Within transition-state theory on rev-vdW-DF2//r2SCAN+rVV10, the reaction O-H* + MoO2Cl2 → O-MoO2Cl* + HCl at a full inhibitor layer of (dimethylamino)trimethylsilane (bound by SiMe3(NMe2) + H* → SiC3H9* + C2H7N; 3.1 per nm²) on hydroxylated monoclinic HfO<sub>2</sub>(-111) slab with a terminal OH density of 2.3 nm⁻² and a bridging OH density of 2.3 nm⁻² (lateral cell area 1.31 nm², under 10 Pa of gas) (remark: not checked against measurements; from a constrained structure, not a true saddle; the products lie above the transition state; with estimated vibrations) is found to have a log10 of the net rate per site in s⁻¹, ignoring competing reactions (250 °C) of -13.1, a log10 of the net rate per site in s⁻¹, ignoring competing reactions (400 °C) of -10.1 and a log10 of the net rate per site in s⁻¹, ignoring competing reactions (550 °C) of -8.2.

The reaction Mo(CO)6 → Mo(CO)5* + CO* at a full inhibitor layer of acetylacetone (enol) (bound by Hacac → C5H7O2* + ½ H2; 3.4 per nm²) on clean TiN(100) (lateral cell area 1.78 nm², under 10 Pa of gas) was studied in transition-state theory on r2SCAN+rVV10 (remark: not checked against measurements; its electronic state is in doubt; the product can fall back, so it assumes a further step that takes 1 s; with estimated vibrations), where its log10 of the net rate per site in s⁻¹, ignoring competing reactions (150 °C) equals -28.2, its log10 of the net rate per site in s⁻¹, ignoring competing reactions (250 °C) equals -25.8 and its log10 of the net rate per site in s⁻¹, ignoring competing reactions (350 °C) equals -24.2.

The reaction [C2H5O]* + HfCl4 → Cl* + [C2H5O]HfCl3 at a full inhibitor layer of ethanol (bound by EtOH → C2H5O* + ½ H2; 4.7 per nm²) on bare Cu(111) (1.48 nm² cell, gas at 10 Pa) was studied in transition-state theory on optB88-vdW//r2SCAN+rVV10 (remark: not checked against measurements; a lower path may exist; from a constrained structure, not a true saddle; the top may be a constrained point on the way into the layer; with estimated vibrations), where its log10 of the net rate per site in s⁻¹, ignoring competing reactions (150 °C) equals 1.0, its log10 of the net rate per site in s⁻¹, ignoring competing reactions (250 °C) equals 0.8 and its log10 of the net rate per site in s⁻¹, ignoring competing reactions (350 °C) equals 0.7.

Within transition-state theory on r2SCAN+rVV10, the reaction Mo(CO)2(NO)* + H2 → Mo(CO)(NO)(H2)* + CO on amorphous SiO2 with 4.1 OH per nm², carrying the product of O-H* + Mo(MeCp)(CO)2(NO) → O-Mo(CO)2(NO)* + MeCpH (1.45 nm² cell, gas at 10 Pa) (remark: not checked against measurements; one patch of a glass that a learned potential made; the saddle may be that of another motion; the slab has a lower form) is found to have a log10 of the net rate per site in s⁻¹, ignoring competing reactions (150 °C) of -13.1, a log10 of the net rate per site in s⁻¹, ignoring competing reactions (250 °C) of -9.9, a log10 of the net rate per site in s⁻¹, ignoring competing reactions (350 °C) of -7.8 and a log10 of the net rate per site in s⁻¹, ignoring competing reactions (450 °C) of -6.3.

The reaction MoO2Cl2 → MoOCl2* + O* at a full inhibitor layer of butanethiol (bound by BuSH → C4H9S* + ½ H2; 5.9 per nm²), less one molecule per cell, on clean Mo(110) (lateral cell area 1.54 nm², under 10 Pa of gas) was studied in transition-state theory on optB88-vdW//r2SCAN+rVV10 (remark: not checked against measurements; from a constrained structure, not a true saddle; its electronic state is in doubt; the adsorbed precursor is ionized, so this holds only at about one per cell; the top may be a constrained point on the way into the layer; with estimated vibrations), where its log10 of the net rate per site in s⁻¹, ignoring competing reactions (250 °C) equals 4.2, its log10 of the net rate per site in s⁻¹, ignoring competing reactions (400 °C) equals 4.0 and its log10 of the net rate per site in s⁻¹, ignoring competing reactions (550 °C) equals 3.5.

The reaction N-H* + MoO2Cl2 → N-MoOCl2(OH)* at a full inhibitor layer of butanethiol (bound by BuSH + NH2* → C4H9S* + NH3; 3.4 per nm²), less one molecule per cell, on Si(100)-(2×1), with one NH2 and one H on each dimer, and every NH2 on the same side of the row (1.18 nm² cell, gas at 10 Pa) was studied in transition-state theory on rev-vdW-DF2//r2SCAN+rVV10 (remark: not checked against measurements; the product can fall back, so it assumes a further step that takes 1 s; with estimated vibrations), where its log10 of the net rate per site in s⁻¹, ignoring competing reactions (250 °C) equals -10.9, its log10 of the net rate per site in s⁻¹, ignoring competing reactions (400 °C) equals -11.7 and its log10 of the net rate per site in s⁻¹, ignoring competing reactions (550 °C) equals -12.2.

Within transition-state theory on rev-vdW-DF2//r2SCAN+rVV10, the reaction MoCl5 → MoCl4* + Cl* at a full inhibitor layer of pyridine (bound by pyridine → C5H4N* + ½ H2; 4.2 per nm²), less one molecule per cell, on clean Pt(111) (lateral cell area 1.67 nm², under 10 Pa of gas) (remark: not checked against measurements; an unconfirmed saddle; its electronic state is in doubt; the inhibitors move aside, over an unknown barrier; the product can fall back, so it assumes a further step that takes 1 s; with estimated vibrations) is found to have a log10 of the net rate per site in s⁻¹, ignoring competing reactions (250 °C) of 1.3, a log10 of the net rate per site in s⁻¹, ignoring competing reactions (400 °C) of -1.5 and a log10 of the net rate per site in s⁻¹, ignoring competing reactions (550 °C) of -3.7.

The reaction Ru(tmm)(CO)3 → Ru(tmm)(CO)2* + CO* (Ru(tmm)(CO)3 = tricarbonyl(trimethylenemethane)ruthenium) at a full inhibitor layer of butanethiol (bound by BuSH → C4H9S* + ½ H2; 6.1 per nm²) on clean W(110) (lateral cell area 1.48 nm², under 10 Pa of gas) was studied in transition-state theory on rev-vdW-DF2//r2SCAN+rVV10 (remark: not checked against measurements; from a constrained structure, not a true saddle; the final products' energy is unknown; the inhibitors move aside, over an unknown barrier; the top may be a constrained point on the way into the layer; with estimated vibrations), where its log10 of the net rate per site in s⁻¹, ignoring competing reactions (150 °C) equals -71.9, its log10 of the net rate per site in s⁻¹, ignoring competing reactions (250 °C) equals -58.8 and its log10 of the net rate per site in s⁻¹, ignoring competing reactions (350 °C) equals -49.8.

The reaction Hf(NMe2)4 → C8H23HfN4* + H* (by C-H scission; Hf(NMe2)4 = tetrakis(dimethylamido)hafnium) at a full inhibitor layer of (dimethylamino)trimethylsilane (bound by SiMe3(NMe2) → SiC4H12N* + CH3*; 1.1 per nm²) on clean WC(0001) (W-terminated) (lateral cell area 0.88 nm², under 10 Pa of gas) was studied in transition-state theory on r2SCAN+rVV10 (remark: not checked against measurements; assumes that the H is carried off; from a constrained structure, not a true saddle; other bonds change too; with estimated vibrations), where its log10 of the net rate per site in s⁻¹, ignoring competing reactions (150 °C) equals -1.5, its log10 of the net rate per site in s⁻¹, ignoring competing reactions (250 °C) equals -2.6 and its log10 of the net rate per site in s⁻¹, ignoring competing reactions (350 °C) equals -3.3.

The reaction Ge-H* + Si3H8 → Ge-SiH(SiH3)2* + H2 on Si0.5Ge0.5(100)-(2×1), with one H on each dimer atom (1.22 nm² cell, gas at 10 Pa) was studied in transition-state theory on optB88-vdW//r2SCAN+rVV10 (remark: r2SCAN+rVV10 missed its lab check on sticking probabilities; one random arrangement of the alloy), where its log10 of the net rate per site in s⁻¹, ignoring competing reactions (150 °C) equals -14.1, its log10 of the net rate per site in s⁻¹, ignoring competing reactions (250 °C) equals -11.4, its log10 of the net rate per site in s⁻¹, ignoring competing reactions (350 °C) equals -9.6 and its log10 of the net rate per site in s⁻¹, ignoring competing reactions (450 °C) equals -8.3.

The reaction [C4H9O3P]H* + MoCl5 → [C4H9O3P]MoCl4* + HCl at a full inhibitor layer of butylphosphonic acid (bound by BuPO3H2 → PC4H10O3* + H*; 2.8 per nm²) on w-CoO(0001) with a bridging OH density of 5.7 × 10¹⁴ cm⁻² (Co native oxide model) (lateral cell area 1.40 nm², under 10 Pa of gas) was studied in transition-state theory on rev-vdW-DF2//r2SCAN+rVV10 (remark: not checked against measurements; a chelated product may be lower; an unconfirmed saddle; its electronic state is in doubt; the separated products may be too high; this method nearly closes the oxide's gap; with estimated vibrations), where its log10 of the net rate per site in s⁻¹, ignoring competing reactions (250 °C) equals 4.1, its log10 of the net rate per site in s⁻¹, ignoring competing reactions (400 °C) equals 4.1 and its log10 of the net rate per site in s⁻¹, ignoring competing reactions (550 °C) equals 4.0.

The reaction Ru(tmm)(CO)3 → C7H5O3Ru* + H* (by C-H scission; Ru(tmm)(CO)3 = tricarbonyl(trimethylenemethane)ruthenium) on Ru(0001), with a full layer of H in fcc hollows (1.01 nm² cell, gas at 10 Pa) was studied in transition-state theory on r2SCAN+rVV10 (remark: this method missed its lab check on sticking probabilities; another reaction may be faster; assumes that the H is carried off; with estimated vibrations), where its log10 of the net rate per site in s⁻¹, ignoring competing reactions (150 °C) equals -18.6, its log10 of the net rate per site in s⁻¹, ignoring competing reactions (250 °C) equals -15.2, its log10 of the net rate per site in s⁻¹, ignoring competing reactions (350 °C) equals -12.9 and its log10 of the net rate per site in s⁻¹, ignoring competing reactions (450 °C) equals -11.2.

Within transition-state theory on rev-vdW-DF2//r2SCAN+rVV10, the reaction Ru(EtCp)2 → Ru(EtCp)* + EtCp* (Ru(EtCp)2 = bis(ethylcyclopentadienyl)ruthenium) at a full inhibitor layer of aniline (bound by aniline → C6H6N* + H*; 2.7 per nm²), less one molecule per cell, on clean a-Al<sub>2</sub>O<sub>3</sub> surface (lateral cell area 1.11 nm², under 10 Pa of gas) (remark: not checked against measurements; an unconfirmed saddle; crowded by its periodic images; one patch of a glass that a learned potential made; the product can fall back, so it assumes a further step that takes 1 s; with estimated vibrations) is found to have a log10 of the net rate per site in s⁻¹, ignoring competing reactions (150 °C) of -44.2, a log10 of the net rate per site in s⁻¹, ignoring competing reactions (250 °C) of -38.4 and a log10 of the net rate per site in s⁻¹, ignoring competing reactions (350 °C) of -34.4.

Within transition-state theory on optB88-vdW//r2SCAN+rVV10, the reaction C4H9S* → C4H9* + S* at a full inhibitor layer of butanethiol (bound by BuSH → C4H9S* + H*; 3.6 per nm²) on bare CoSi2(111), ending in a Si-Co-Si trilayer (1.10 nm² cell) (remark: r2SCAN+rVV10 missed its lab check on layers' densities and losses; the loss may only thin the layer; the products may lie far above their lowest places; with estimated vibrations) is found to have a log10 of the net rate per site in s⁻¹, ignoring competing reactions (150 °C) of -2.0, a log10 of the net rate per site in s⁻¹, ignoring competing reactions (250 °C) of 1.0, a log10 of the net rate per site in s⁻¹, ignoring competing reactions (350 °C) of 3.0 and a log10 of the net rate per site in s⁻¹, ignoring competing reactions (450 °C) of 4.5.

The reaction Mo(cht)(CO)2* + H2 → Mo(cht)(CO)2(H2) (which leaves the surface) on Cu2O(100) with 5.6 bridging OH per nm² (a model of copper's native oxide), carrying the product of Mo(cht)(CO)3 → Mo(cht)(CO)2* + CO (lateral cell area 1.43 nm², under 10 Pa of gas) was studied in transition-state theory on rev-vdW-DF2//r2SCAN+rVV10 (remark: not checked against measurements; the reference surface relaxed to a lower form), where its log10 of the net rate per site in s⁻¹, ignoring competing reactions (150 °C) equals -5.3, its log10 of the net rate per site in s⁻¹, ignoring competing reactions (250 °C) equals -3.6, its log10 of the net rate per site in s⁻¹, ignoring competing reactions (350 °C) equals -2.4 and its log10 of the net rate per site in s⁻¹, ignoring competing reactions (450 °C) equals -1.5.

The reaction Mo(PhEt)2 → Mo(PhEt)* + PhEt (Mo(PhEt)2 = bis(ethylbenzene)molybdenum) on W native oxide, modeled as a-WO<sub>3</sub> with 4.1 OH/nm² (lateral cell area 1.46 nm², under 10 Pa of gas) was studied in transition-state theory on HSE06-D3(BJ)//r2SCAN+rVV10 (remark: r2SCAN+rVV10 missed its lab check on sticking probabilities; a lower path may exist; an electron probably moves on adsorption; an upper limit; from a constrained structure, not a true saddle; its electronic state is in doubt; one patch of a glass that a learned potential made; the adsorbed molecule is an ion; with estimated vibrations), where its log10 of the net rate per site in s⁻¹, ignoring competing reactions (150 °C) equals 0.1, its log10 of the net rate per site in s⁻¹, ignoring competing reactions (250 °C) equals 1.2, its log10 of the net rate per site in s⁻¹, ignoring competing reactions (350 °C) equals 0.6 and its log10 of the net rate per site in s⁻¹, ignoring competing reactions (450 °C) equals 0.1.

The reaction Hf(NMe2)4 → C8H23HfN4* + H* (by C-H scission; Hf(NMe2)4 = tetrakis(dimethylamido)hafnium) at a full inhibitor layer of aniline (bound by aniline → C6H6N* + ½ H2; 3.0 per nm²), less one molecule per cell, on clean Rh(111) (lateral cell area 0.99 nm², under 10 Pa of gas) was studied in transition-state theory on r2SCAN+rVV10 (remark: not checked against measurements; assumes that the H is carried off; r2SCAN+rVV10's magnetism here may be an artefact; with estimated vibrations), where its log10 of the net rate per site in s⁻¹, ignoring competing reactions (150 °C) equals 4.1, its log10 of the net rate per site in s⁻¹, ignoring competing reactions (250 °C) equals 4.1 and its log10 of the net rate per site in s⁻¹, ignoring competing reactions (350 °C) equals 3.2.

Within transition-state theory on rev-vdW-DF2//r2SCAN+rVV10, the reaction Mo(CO)6 → Mo(CO)5* + CO* on clean TiC(100) (lateral cell area 1.21 nm², under 10 Pa of gas) (remark: this method missed its lab check on sticking probabilities; the product can fall back, so it assumes a further step that takes 1 s; the saddle may be that of another motion) is found to have a log10 of the net rate per site in s⁻¹, ignoring competing reactions (150 °C) of -1.6, a log10 of the net rate per site in s⁻¹, ignoring competing reactions (250 °C) of -4.5, a log10 of the net rate per site in s⁻¹, ignoring competing reactions (350 °C) of -6.5 and a log10 of the net rate per site in s⁻¹, ignoring competing reactions (450 °C) of -7.9.

The reaction C4H12NOSi* + H2O → C4H13NOSi + OH* at a full inhibitor layer of bis(dimethylamino)dimethylsilane (bound by SiMe2(NMe2)2 + H* → SiC4H12N* + C2H7N; 2.0 per nm²) on native oxide of molybdenum, modeled as amorphous MoO<sub>3</sub> with 4.1 OH per nm² (lateral cell area 1.46 nm², under 10 Pa of gas) was studied in transition-state theory on HSE06-D3(BJ)//r2SCAN+rVV10 (remark: r2SCAN+rVV10 missed its lab check on layers' densities and losses; from a constrained structure, not a true saddle; one patch of a glass that a learned potential made; with estimated vibrations), where its log10 of the net rate per site in s⁻¹, ignoring competing reactions (150 °C) equals -10.0, its log10 of the net rate per site in s⁻¹, ignoring competing reactions (250 °C) equals -7.5, its log10 of the net rate per site in s⁻¹, ignoring competing reactions (350 °C) equals -5.8 and its log10 of the net rate per site in s⁻¹, ignoring competing reactions (450 °C) equals -4.5.

The reaction Ru(PhEt)(Et-chd·H)* + H2 → RuH(PhEt)(Et-chd·H)* + H* (with that H on an atom that held the fragment) on β-Si3N4(0001) with 6.0 OH and 6.0 NH per nm², carrying the product of O-H* + Ru(PhEt)(Et-chd) → O-Ru(PhEt)(Et-chd·H)* (lateral cell area 1.50 nm², under 10 Pa of gas) was studied in transition-state theory on rev-vdW-DF2//r2SCAN+rVV10 (remark: not checked against measurements; a by-product's leaving isn't counted; a lower path may exist; a product has no bond to the surface, and might desorb; other bonds change too; the product can fall back, so it assumes a further step that takes 1 s; the slab has a lower form; with estimated vibrations), where its log10 of the net rate per site in s⁻¹, ignoring competing reactions (150 °C) equals -6.8, its log10 of the net rate per site in s⁻¹, ignoring competing reactions (250 °C) equals -5.0, its log10 of the net rate per site in s⁻¹, ignoring competing reactions (350 °C) equals -5.2 and its log10 of the net rate per site in s⁻¹, ignoring competing reactions (450 °C) equals -6.0.

Within transition-state theory on rev-vdW-DF2//r2SCAN+rVV10, the reaction Ru(tmm)(CO)3 → Ru(tmm)(CO)2* + CO (Ru(tmm)(CO)3 = tricarbonyl(trimethylenemethane)ruthenium) at a full inhibitor layer of butanethiol (bound by BuSH + OH* → C4H9S* + H2O; 5.8 per nm²), less one molecule per cell, on hydroxylated hexagonal La2O3(0001), with 10.0 OH per nm² (1.20 nm² cell, gas at 10 Pa) (remark: not checked against measurements; from a constrained structure, not a true saddle; the final products' energy is unknown; the slab has a lower form; the surface has many forms, and lower ones may exist; with estimated vibrations) is found to have a log10 of the net rate per site in s⁻¹, ignoring competing reactions (150 °C) of -43.4, a log10 of the net rate per site in s⁻¹, ignoring competing reactions (250 °C) of -35.3 and a log10 of the net rate per site in s⁻¹, ignoring competing reactions (350 °C) of -29.9.

The reaction C2H5O* → C2H4O + H* at a full inhibitor layer of ethanol (bound by EtOH → C2H5O* + H*; 5.1 per nm²) on bare TiSi<sub>2</sub> (C54) (001) (surface cell area 1.57 nm²) was studied in transition-state theory on optB88-vdW//r2SCAN+rVV10 (remark: r2SCAN+rVV10 missed its lab check on layers' densities and losses; a lower path may exist; the loss may only thin the layer; the slab has a lower form; with estimated vibrations), where its log10 of the net rate per site in s⁻¹, ignoring competing reactions (150 °C) equals -8.6, its log10 of the net rate per site in s⁻¹, ignoring competing reactions (250 °C) equals -3.8, its log10 of the net rate per site in s⁻¹, ignoring competing reactions (350 °C) equals -0.8 and its log10 of the net rate per site in s⁻¹, ignoring competing reactions (450 °C) equals 1.1.

Within transition-state theory on rev-vdW-DF2//r2SCAN+rVV10, the reaction HfCl4 → HfCl3* + Cl* at a full inhibitor layer of butanethiol (bound by BuSH → C4H9S* + ½ H2; 6.5 per nm²), less one molecule per cell, on clean NiAl(110) (lateral cell area 0.92 nm², under 10 Pa of gas) (remark: not checked against measurements; the product can fall back, so it assumes a further step that takes 1 s; the reference layer relaxed to a lower form; with estimated vibrations) is found to have a log10 of the net rate per site in s⁻¹, ignoring competing reactions (150 °C) of -16.2, a log10 of the net rate per site in s⁻¹, ignoring competing reactions (250 °C) of -13.8 and a log10 of the net rate per site in s⁻¹, ignoring competing reactions (350 °C) of -13.4.